Q: What does r²SCAN give for Li2GeF6 (lithium hexafluorogermanate) in No. 136?
A: The density-of-states mass of conduction electrons is 0.85 m₀, the effective conduction band density of states (300 K) is 2e+19 per cm³, the gap to the next-higher conduction band is 0.88 eV, the hole effective mass mp* is 4.2 m₀, the hole density-of-states effective mass is 3.8 m₀ and the Nv at 300 K is 1.8e+20 per cm³.

Task: estimate the r²SCAN result for Na2CoH5 in No. 123.
Answer: density-of-states mass of conduction electrons 2.6 m₀, effective conduction band density of states (300 K) 1.1e+20 per cm³, gap to the next-higher conduction band 3.40 eV, hole effective mass mp* 13 m₀, hole density-of-states effective mass 46 m₀ and Nv at 300 K 7.8e+21 per cm³

Task: estimate the r2SCAN+rVV10 result for C18H7F5 in No. 15.
Answer: density-of-states mass of conduction electrons 11 m₀, effective conduction band density of states (300 K) 8.7e+20 per cm³, gap to the next-higher conduction band 0.00 eV, hole effective mass mp* 38 m₀, hole density-of-states effective mass 18 m₀ and Nv at 300 K 2e+21 per cm³

Q: What does r2SCAN+U+rVV10 give for NaLiFeCl5 in No. 15?
A: The density-of-states mass of conduction electrons is 24 m₀, the effective conduction band density of states (300 K) is 2.9e+21 per cm³, the ΔE to next CB (same spin) is 0.00 eV, the hole effective mass mp* is 4.4 m₀, the hole density-of-states effective mass is 5.0 m₀ and the Nv at 300 K is 2.8e+20 per cm³.

Task: estimate the r²SCAN result for Cs3BO3 in Pbam.
Answer: density-of-states mass of conduction electrons 0.48 m₀, effective conduction band density of states (300 K) 8.3e+18 per cm³, gap to the next-higher conduction band 0.38 eV, hole effective mass mp* 16 m₀, hole density-of-states effective mass 13 m₀ and Nv at 300 K 1.2e+21 per cm³

Q: What does r2SCAN+rVV10 give for TlLaSiS4 in No. 4?
A: The density-of-states mass of conduction electrons is 1.0 m₀, the effective conduction band density of states (300 K) is 2.6e+19 per cm³, the gap to the next-higher conduction band is 0.49 eV, the hole effective mass mp* is 1.1 m₀, the hole density-of-states effective mass is 4.8 m₀ and the Nv at 300 K is 2.6e+20 per cm³.

Q: What does r2SCAN+rVV10 give for Rb4Ce3DyS8 in R-3m?
A: The density-of-states mass of conduction electrons is 0.74 m₀, the effective conduction band density of states (300 K) is 1.6e+19 per cm³, the ΔE to next CB (same spin) is 0.01 eV, the separation between the spin-up and spin-down conduction band minima is 0.04 eV, the hole density-of-states effective mass is 18 m₀ and the Nv at 300 K is 1.9e+21 per cm³.

Task: estimate the r²SCAN result for NaEuW2O8 in No. 82.
Answer: density-of-states mass of conduction electrons 14 m₀, effective conduction band density of states (300 K) 1.4e+21 per cm³, ΔE to next CB (same spin) 3.76 eV, separation between the spin-up and spin-down conduction band minima 3.67 eV, hole effective mass mp* 4.3 m₀ and hole density-of-states effective mass 3.9 m₀

Task: estimate the r2SCAN+rVV10 result for Rb2AgBaCl5 in No. 36.
Answer: density-of-states mass of conduction electrons 0.47 m₀, effective conduction band density of states (300 K) 8.2e+18 per cm³, gap to the next-higher conduction band 0.59 eV, hole effective mass mp* 4.5 m₀, hole density-of-states effective mass 7.7 m₀ and Nv at 300 K 5.4e+20 per cm³

Q: What does r²SCAN give for CsAgPtF6 in No. 149?
A: The density-of-states mass of conduction electrons is 9.8 m₀, the effective conduction band density of states (300 K) is 7.7e+20 per cm³, the gap to the next-higher conduction band is 0.04 eV, the hole density-of-states effective mass is 44 m₀, the Nv at 300 K is 7.4e+21 per cm³ and the VB1–VB2 splitting is 0.00 eV.

Q: What does r2SCAN+rVV10 give for Rb3VS4 in No. 62?
A: The density-of-states mass of conduction electrons is 2.9 m₀, the effective conduction band density of states (300 K) is 1.2e+20 per cm³, the gap to the next-higher conduction band is 0.02 eV, the hole effective mass mp* is 4.0 m₀, the hole density-of-states effective mass is 3.6 m₀ and the Nv at 300 K is 1.7e+20 per cm³.

Q: What does r2SCAN+rVV10 give for Rb2PaBr4Cl2 in C2/m?
A: The density-of-states mass of conduction electrons is 10 m₀, the effective conduction band density of states (300 K) is 8.1e+20 per cm³, the ΔE to next CB (same spin) is 0.00 eV, the separation between the spin-up and spin-down conduction band minima is 0.45 eV, the hole density-of-states effective mass is 20 m₀ and the Nv at 300 K is 2.3e+21 per cm³.

Task: estimate the r²SCAN result for YAl6Si18O2N30 in No. 1.
Answer: density-of-states mass of conduction electrons 9.8 m₀, effective conduction band density of states (300 K) 7.7e+20 per cm³, ΔE to next CB (same spin) 3.68 eV, hole effective mass mp* 4.1 m₀, hole density-of-states effective mass 3.6 m₀ and Nv at 300 K 1.7e+20 per cm³

Q: What does r2SCAN+rVV10 give for Ag5I4Cl in R3m?
A: The density-of-states mass of conduction electrons is 0.24 m₀, the effective conduction band density of states (300 K) is 3e+18 per cm³, the gap to the next-higher conduction band is 1.00 eV, the hole effective mass mp* is 1.2 m₀, the hole density-of-states effective mass is 2.2 m₀ and the Nv at 300 K is 8e+19 per cm³.

Task: estimate the r²SCAN result for CaPbMo2O8 in No. 164.
Answer: density-of-states mass of conduction electrons 3.5 m₀, effective conduction band density of states (300 K) 1.7e+20 per cm³, gap to the next-higher conduction band 0.00 eV, hole effective mass mp* 2.0 m₀, hole density-of-states effective mass 2.1 m₀ and Nv at 300 K 7.4e+19 per cm³

Q: What does r2SCAN+rVV10 give for Ba2YMnS5 in No. 36?
A: The density-of-states mass of conduction electrons is 4.0 m₀, the effective conduction band density of states (300 K) is 2e+20 per cm³, the ΔE to next CB (same spin) is 0.02 eV, the hole effective mass mp* is 5.3 m₀, the hole density-of-states effective mass is 6.6 m₀ and the Nv at 300 K is 4.3e+20 per cm³.